compound & symmetry & case & theory & remark & result \\
\hline
zinc-blende GeSi & F-43m & Cr on Si's site & HSE06 & unreliable, as a larger cell changes the relaxation energy greatly; this method missed its lab check on levels & mean energy of the phonons coupled to hole capture by a centre of charge -1 28 meV \\
zinc-blende BP & F-43m & Fe replacing B (Fe(B)) & r²SCAN with HSE06 band edges & unreliable, as a larger cell changes the relaxation energy greatly; this method missed its lab check on levels & mean energy of the phonons coupled to electron capture by a center of charge +1 50 meV \\